HSE06 on r2SCAN geometries predicts that a Ga atom (neighbours O at 1.87, 1.88 and 1.91 Å; nearest metal Ga at 3.19 Å; 1.82 Å from the defect) with the most spin in its sphere at an O vacancy (charge +1; the missing O was bonded to 3 In and 1 Ga; nearest metals Ga at 1.8 Å, In at 2.3 Å, In at 2.6 Å, In at 2.7 Å and Ga at 3.6 Å) in amorphous In-Ga oxide (In:Ga = 1:1) (remark: not checked against measurements; a learned potential made the glass; this method's Ga and In couplings were 30 to 70% too small in two measured radicals; the isotropic part lacks core polarization; this form is never the stable one in HSE06) has an isotropic average Tr(A)/3 of the ⁶⁹Ga hyperfine tensor of 2398 MHz, a ⁶⁹Ga principal hyperfine coupling (smallest in magnitude) of 2332 MHz, a gallium-69 principal hyperfine parameter A of intermediate magnitude of 2334 MHz and a ⁶⁹Ga hyperfine principal value (largest in magnitude) of 2529 MHz. harmonic transition-state theory on optB88-vdW//rev-vdW-DF2 gives Ti(NH<sub>3</sub>)I<sub>2</sub>* → Ti(NH<sub>2</sub>)I<sub>2</sub>* + H* on N/Ti-terminated TiN(100) (remark: the same calculation in rev-vdW-DF2 missed its lab check on barriers) a log10 of the forward rate constant in s⁻¹ at 200 °C of 7.1, a log10 of the forward rate constant in s⁻¹ at 300 °C of 7.9, a log10 of the forward rate constant in s⁻¹ at 400 °C of 8.5 and a log₁₀(k_−1/s⁻¹), reverse step, per site with θ = 1 for each reacting adsorbate, T = 300 °C of 2.5. r2SCAN+rVV10 gives the reaction O-H* + Ru(EtCp)2 → O-Ru(EtCp)* + EtCpH (Ru(EtCp)2 = bis(ethylcyclopentadienyl)ruthenium) at a full inhibitor layer of benzoic acid (bound by PhCOOH + OH* → C7H5O2* + H2O; 0.7 per nm²) on methylated amorphous SiO<sub>2</sub> as a model for SiOCH, with 2.8 Si–CH<sub>3</sub> nm⁻² and 1.4 OH nm⁻² (1.45 nm² cell) (remark: not checked against measurements; one patch of a glass that a learned potential made; the separated products may be too high; the slab may have a lower form) a reaction energy from the separated reactants to the separated products of 2.42 eV. RPA+rSE@PBEsol//r2SCAN+rVV10 gives HNMe2 adsorbed on bare Ge(100), with buckled dimers (p(2×2)) (coverage 0.78 per nm², intact) (remark: this method missed its lab check) an adsorption energy (negative if bound) of -1.57 eV. transition-state theory with Eckart tunneling on CCSD(T)//ωB97X-D3(BJ) gives the ligand-exchange pathway from BCl<sub>3</sub> + AlH<sub>3</sub> to BHCl<sub>2</sub> + AlH<sub>2</sub>Cl in the gas phase (remark: not checked against measurements; in ωB97M-V at 300 °C it's limited by collisions, so only an upper bound; overstated, as the saddle lies below the reactants; a second search found a slower path, over a saddle) a log10 k<sub>HPL</sub> at 100 °C (k in cm³/molecule/s) of -9.3, a log10 k<sub>HPL</sub> at 200 °C (k in cm³/molecule/s) of -9.3, a log10 k<sub>HPL</sub> at 300 °C (k in cm³/molecule/s) of -9.3 and a log10 k<sub>HPL</sub> at 400 °C (k in cm³/molecule/s) of -9.2. LAK on r2SCAN geometries predicts that a Ga atom (bonded to 5 O; 2.57 Å from the defect) at interstitial H (charge -1; as H on metal; nearest metals Zn at 1.9 Å, In at 1.9 Å, Ga at 2.6 Å, In at 2.8 Å and Zn at 2.8 Å) in In-Ga-Zn oxide (amorphous, 1:3:2 metal atomic ratio) (remark: such values missed their lab check; a learned potential made the glass; usually not the lowest form at this charge; includes a lasting rearrangement of the glass) has a ⁷¹Ga quadrupolar coupling constant C_Q of -14.0 MHz. HSE06 ΔSCF on r2SCAN+rVV10 geometries predicts that a C atom (in C6H4N3; bonded to H and 2 C; one of 4 alike) of reacted benzotriazole (split into C6H4N3 (on Zr) and H (on O)) on hydroxylated monoclinic ZrO<sub>2</sub>(-111) surface (4.5 bridging OH/nm²) (coverage 0.75 per nm²) (remark: not checked against measurements; other products may be lower) has a core-level C 1s binding-energy shift (relative to C bonded to H and 2 C in gaseous benzotriazole, 1.38 and 1.41 Å from its heavy neighbours) of -0.82 eV. HSE06 band edges on the r2SCAN+rVV10 line-up gives wurtzite GaN(0001) sandwiched between short-circuited Zr-terminated ZrB<sub>2</sub>(0001) electrodes (8 cation planes thick, AlB2-type ZrB2 strained to fit the film, abrupt single-domain model) (remark: this method missed its lab check; carriers spilled into the film in r2SCAN+rVV10, so barriers and fields reflect a pinned band edge, not the interface; in GaN, electron barriers came out too high and hole barriers too low) an n-type Schottky barrier with polarisation pointing away from the interface of -0.68 eV, an electron barrier height for polarization directed toward the interface of 0.99 eV, a hole barrier height for polarization directed away from the interface of 3.90 eV and a φ<sub>Bp</sub> at the interface where P points from the film into the electrode of 2.23 eV. r2SCAN on HSE06 geometries gives C on O's site in wurtzite ZnO (space group P63mc) (charge -1, spin 1/2, about C1 symmetry, nucleus: Zn with 1 C at 1.97 Å and 3 O at 2.00 to 2.04 Å, 1.97 Å from the atom with the most spin) a zinc-67 nuclear quadrupole coupling constant (NQCC) of -15.3 MHz and a Voronoi atomic spin population ρ of 0.055 electrons. r2SCAN+rVV10 gives polar o-Hf<sub>0.5</sub>Zr<sub>0.5</sub>O<sub>2</sub> with 6.25% of the cations replaced by Sc and 1.56% of the O sites left vacant as compensation ((001) film at -1% biaxial strain, one quasi-random Hf15Zr15Sc2O63 cell) a cell volume normalised by the number of cation sites of 33.05 Å3, an average polar anion displacement relative to the fluorite structure of 0.279 angstrom and a mean biaxial stress (tension positive) of -4.8 GPa. LDA on r2SCAN+rVV10 geometries predicts that a ferroelectric o-phase (Pca21) Hf<sub>0.5</sub>Zr<sub>0.5</sub>O<sub>2</sub> (001) layer between two grounded W (110) contacts (8 cation planes thick, ordered alloy, bcc W strained to fit the film, abrupt single-domain model, polarization counted from cubic fluorite, with Ta in place of all the outermost cations and 1/2 O added for each outermost cation at its top interface, at the bottom electrode) (remark: the same calculation in r2SCAN+rVV10 missed its lab check; includes any change in the interface's bonding) has an n-type SBH difference between polarization states (away from minus toward the electrode) of -0.37 eV. r2SCAN+rVV10//rev-vdW-DF2 predicts that SiClCH2CHCH2(ads) → CH2CHCH2(ads) + SiCl(ads) on NiSi2(111) with Si termination (remark: the same calculation in rev-vdW-DF2 missed its lab check) has an intrinsic activation energy of the surface step, from the adsorbed reactant of 0.78 eV. PBEsol + Boltzmann transport with a constant mean free path gives Ca<sub>3</sub>Ni<sub>7</sub>B<sub>2</sub> (space group R-3m) (r2SCAN structure) (remark: the same calculation in r2SCAN missed its lab check; so anisotropic that a polycrystal's value can lie far from the mean) an apparent carrier concentration from the magnitude of the mean Hall coefficient at 295 K of 0.784 ×10²² cm⁻³ and a μ<sub>H</sub>/λ at 295 K (mean free path λ in nm) of 2.26 cm²/Vs. GGA-PBEsol gives Mn at the Σ19 (116)[1-10] symmetric tilt grain boundary in bcc Mo (one solute atom per 0.61 nm²) (remark: only its sign in r2SCAN was checked against measurements) a Rice-Wang strengthening energy per solute atom (positive = strengthening, negative = embrittling), solute in its most stable site on either fracture surface of 0.52 eV. r²SCAN predicts that an O atom (bonded to 3 In and 1 Zn; 3.78 Å from the defect) at interstitial H (charge +1; as a hydroxyl; nearest metals Zn at 2.6 Å, Zn at 2.6 Å, Zn at 2.7 Å, In at 2.9 Å and Ga at 3.1 Å) in InGaZnO<sub>4</sub> (amorphous, quench rate = 270 K/ps) (remark: not checked against measurements; a learned potential made the glass; without the cell's charged background, about 0.2 eV higher per unit of positive charge; with the core hole its sign may differ) has an O 1s XPS binding energy shift (initial-state approximation) referenced to the mean of all O sites in the defect-free film of -0.10 eV and an initial-state contribution to the O 1s binding energy shift, referenced to the same atom with no defect present of 0.08 eV. ωB97M-V//r2SCAN+rVV10 gives the ligand transfer F* + AlCl2(CH3) → Cl* + AlFCl(CH3), which hands Cl to a top Zr atom (originally bonded to 6 F) on β-ZrF4(100) (1.54 nm² cell) (remark: not checked against measurements) an energy of adsorption before the reaction step (negative if bound) of -1.77 eV, a reaction energy from the separated reactants to the separated products of 0.03 eV, a reaction energy from the separated reactants to the adsorbed products, before desorption of -1.95 eV and a desorption energy of the volatile product of 1.98 eV. ωB97X-D3(BJ) gives gaseous ScBr2(NH2)⁺ (doublet, cation of: amidodibromoscandium) a distance from the Sc centre to the nearest ligand Br atom of 2.351 angstrom, a maximum Sc–Br distance (central atom to ligand) of 2.369 angstrom, an internuclear separation R(Sc–N) of 2.171 angstrom, an angle between two Sc–Br bonds of 120 degrees, a minimum Br-Sc-N angle of 86 degrees and a max. bond angle Br-Sc-N of 107 degrees. r2SCAN + T-matrix predicts that interstitial H in BN (space group F-43m) (neutral, 1 unpaired electron) (remark: not checked against measurements; leaves out scattering by the defect's spin or reorientation) has a ν<sub>res</sub> for phonon scattering of 12 THz. one-shot HSE06 on r2SCAN+rVV10 orbitals and geometries predicts that a polar o-phase (Pca21) HfO<sub>2</sub> (111) film with 5 layers of metal ions and vacuum on both sides (polar axis c, in-plane lattice relaxed, with areas as cut, with 1 × (OH⁻ added on the positive face and H⁺ added on the negative face) per 45 Å² cell) (remark: not checked against measurements; sensitive to the arrangement of H; the k-mesh can miss a band edge) has an ionization energy at the positive polar face of 7.22 eV, an ionization energy of the negative polar surface of 7.18 eV, an electron affinity of the positive polar surface of 1.33 eV, an electron affinity (EA) on the face with negative polarisation charge of 1.29 eV and a calculated bandgap (counting any surface states) of 5.9 eV. HSE gives chlorine substituting for oxygen in amorphous indium gallium oxide with In:Ga = 2:1 (at an O site originally bonded to Ga at 1.85 Å, In at 2.07 Å, In at 2.11 Å) (remark: a learned potential made the glass; not checked against measurements; one site in one model; may include the glass's own relaxation) a transition level (+/-) below E<sub>c</sub> of -1.57 eV. r2SCAN-D4//rev-vdW-DF2 predicts that the solid form of Ga(C<sub>7</sub>H<sub>13</sub>N)(N<sub>3</sub>)H<sub>2</sub> containing the C<sub>7</sub>H<sub>13</sub>N moiety (SMILES C<sub>1</sub>CN<sub>2</sub>CCC<sub>1</sub>CC<sub>2</sub>) (molecular crystal, space group P21/c, 8 formula units per primitive cell, an ordered model of a disordered crystal) (remark: the same calculation in rev-vdW-DF2 missed its lab check on differences between like compounds) has a magnitude of the static lattice energy (vibrations neglected) of 105.9 kJ/mol, a molar enthalpy of sublimation at T = 298 K, taken as the electronic sublimation energy minus 2RT of 101.0 kJ/mol and a D4 vdW part of the vibrationless sublimation energy of 51.8 kJ/mol. r²SCAN gives an In atom (with a share of the trapped electrons; neighbours O at 2.11, 2.14, 2.15, 2.31 and 2.51 Å; nearest metal In at 2.92 Å; 2.91 Å from the defect) at interstitial H (charge -1; as a hydroxyl; nearest metals Ga at 2.4 Å, Zn at 2.6 Å, In at 2.8 Å, In at 2.9 Å and Ga at 3.2 Å) in amorphous In-Ga-Zn oxide (In:Ga:Zn = 1:4:1) (remark: not checked against measurements; a learned potential made the glass; metals trap two of the electrons, and in HSE06 such forms are almost never as stable as charge +1; without the cell's charged background, about 0.2 eV higher per unit of positive charge; with the core hole its sign may differ) an In 1s XPS binding energy shift (initial-state approximation) referenced to the mean of all In sites in the defect-free film of -0.08 eV and an initial-state contribution to the In 1s binding energy shift, referenced to the same atom with no defect present of -0.27 eV. ωB97X-D3(BJ) gives gaseous WI5 (name: tungsten pentaiodide) a W Hirshfeld charge of 0.22 e, a minimum Hirshfeld charge on a single I atom of -0.08 e, a maximum I partial atomic charge (Hirshfeld) of 0.09 e, a W Hirshfeld spin population of 0.83, a min. Hirshfeld spin on one I atom of -0.01 and a highest Hirshfeld-partitioned spin population at a single I center of 0.05. LAK on r2SCAN geometries predicts that an H atom (of a hydroxyl; nearest O at 0.969 and 2.36 Å; its O has In at 2.19 Å (which has 5 O), In at 2.48 Å (6 O), In at 2.56 Å (6 O)) at interstitial H (charge +1; as a hydroxyl; nearest metals Zn at 2.3 Å, Zn at 2.5 Å, In at 2.6 Å, Zn at 2.9 Å and In at 2.9 Å) in amorphous In-Zn oxide (In:Zn = 1:1) (remark: such values missed their lab check, which had only other elements; a learned potential made the glass) has a ²H quadrupole coupling constant C_Q of 0.295 MHz and a η<sub>Q</sub> of 0.04. ωB97M-V/SMD//B3LYP-D4 with 12 explicit outer waters predicts that [Zn(C<sub>3</sub>H<sub>5</sub>O<sub>3</sub>)(H<sub>2</sub>O)<sub>5</sub>]+ in water (octahedral, singlet, ligand bound by 1 carboxyl O, protonated at alcohol O; ligand, in any protonation state: L-lactate) has a sum of IAO charges on the outer-shell water molecules of 0.33 e. rev-vdW-DF2 predicts that a lone H adatom on free-standing phosphorene-like (puckered) monolayer GeSe (remark: a carrier spreads over the cell; its spin or shape changed in this method; not checked against measurements) has a binding energy of the free neutral atom to the sheet (positive if bound) of 1.44 eV. transition-state theory on r2SCAN+rVV10 gives the reaction Ru(tmm)(CO)3 → Ru(tmm)(CO)2* + CO* (Ru(tmm)(CO)3 = tricarbonyl(trimethylenemethane)ruthenium) at a full inhibitor layer of acetylacetone (enol) (bound by Hacac → C5H7O2* + ½ H2; 2.7 per nm²) on clean Cu(111) surface (1.48 nm² cell, gas at 10 Pa) (remark: not checked against measurements; from a constrained structure, not a true saddle; the inhibitors move aside, over an unknown barrier; the top may be a constrained point on the way into the layer; with estimated vibrations) an E<sub>a</sub>(from adsorbed state, 250 °C) in the Arrhenius rate law of 0.72 eV, a log10(A / s⁻¹) for the reaction from the adsorbed state at 250 °C of 12.1, a log10(k/s⁻¹) from the adsorbed state at 250 °C of 5.1, a log10 k<sub>r</sub> (reverse reaction, k<sub>r</sub> in s⁻¹) at 250 °C of -0.9 and a log10 of the forward turnover frequency in s⁻¹ at 250 °C, neglecting the reverse reaction of -5.5. HSE06-D3//r2SCAN+rVV10 gives AlCl3 on pristine rutile-type TiO2(110) (non-dissociative adsorption, θ = 0.87 nm⁻²) (remark: not checked against measurements; depends on the slab's thickness; counts from the monomer, though the vapour can be largely dimers) an adsorption energy (negative if bound) of -2.83 eV. RPBE//rev-vdW-DF2 predicts that NH<sub>2</sub>N/ε-TaN(10-11) (N-terminated surface) (remark: the same calculation in rev-vdW-DF2 missed its lab check) has a formation energy (reference species: NH<sub>3</sub>(g), H<sub>2</sub>(g)) of 0.29 eV. ωB97M-V//ωB97X-D3(BJ) gives the gas-phase dissociative ionization e⁻ + NbCl4(NCO) → NbCl3(NCO)⁺ + Cl + 2 e⁻ (remark: not checked against measurements) an E<sub>th</sub> (thermochemical, 0 K) of 10.51 eV. B3LYP-D4/C-PCM with no outer waters predicts that aqueous [CdF2(OH)(H2O)]⁻ (distorted tetrahedral, singlet) has a maximum harmonic frequency ω<sub>max</sub> of 3828 cm⁻¹. ωB97M-V/C-PCM//B3LYP-D4 gives the aqueous cleavage of the Si-H bond of SiH2(GeH3)-H (a cluster model of SiGe) by HF2⁻ (3 further explicit waters, etchant at 1 mol/L, associative path) (remark: this method missed its lab check; the change with temperature is unreliable) a base-10 logarithm of the per-bond Eyring rate in s⁻¹ at 80 °C and an etchant concentration of 1 mol L⁻¹ of 0.3.